Formula; Space group; Method; Remark; E_form [eV/atom]
NiCo₅; #10; DFT (PBEsol); -; 0.01
KAgZn₃S₂O₂; #8; SOGGA; doubtful: it includes the strain energy of another functional's geometry; -0.83